DFT results

[DFT (LDA)] ZrMoIr2Si2 (100) (space group Pmn2_1), 3.8 Å film (remark: doubtful: it includes the strain energy of another functional's geometry): γ_surf = 2.9 J m-2